Computed values

According to r2SCAN meta-GGA, Cu2HgSiSe4 (Pmn21) has an energy of formation of -0.35 eV/atom.

At the r2SCAN meta-GGA level, Ce2FeRu3 (R-3m) shows an energy of formation of -0.28 eV/atom.

At the HSE06 hybrid DFT level, cubic ordered Ga0.25Al0.75P (P-43m) shows an energy of formation of -0.68 eV/atom.

According to r2SCAN meta-GGA, cubic TlPd6Mg (Fm-3m) has an energy of formation of -0.33 eV/atom.

At the r2SCAN meta-GGA level, cubic Bi4Ca3O12 (Im-3m) shows an energy of formation of -1.57 eV/atom.

At the r2SCAN+rVV10 level, ZnSnSbAs (Cc) shows an energy of formation of -0.15 eV/atom.

At the r2SCAN meta-GGA level, monoclinic Al2Si2O7 (C2/c) shows an energy of formation of -3.15 eV/atom. Measurements on Al2Si2O7 (metakaolinite) find a formation enthalpy of -3341 kJ/mol, or -3.1481 eV/atom (298 K).

At the r2SCAN+rVV10 level, trigonal BiK3As6Se12 (P-3) shows an energy of formation of -0.50 eV/atom.

According to r2SCAN+D4, pretulite (ScPO4) has an energy of formation of -3.22 eV/atom.

At the r2SCAN meta-GGA level, Sc4Ir2In5 (P2/m) shows an energy of formation of -0.68 eV/atom.

At the r2SCAN meta-GGA level, Rh2HfSi (Cmcm) shows an energy of formation of -1.04 eV/atom.

According to r2SCAN+rVV10, monoclinic Hg3TeS2 (Cc) has an energy of formation of -0.17 eV/atom.

At the r2SCAN meta-GGA level, Sr4Al6WO16 (I-43m) shows an energy of formation of -3.21 eV/atom.

According to r2SCAN meta-GGA, orthorhombic Sn2Ga2Ca3 (Immm) has an energy of formation of -0.68 eV/atom.

According to r2SCAN meta-GGA, triclinic La5LiSi4ON10 (P1) has an energy of formation of -1.71 eV/atom.

At the HSE06 hybrid DFT level, trigonal Mo2Mg4O9 (P-3c1) shows an energy of formation of -2.35 eV/atom.